Simulation summary

CoNiGeSi [P21], (100) surface, 4.6 Å film | DFT-r2SCAN (remark: doubtful: it includes the strain energy of another functional's geometry) | specific surface energy: 1.22 J/m²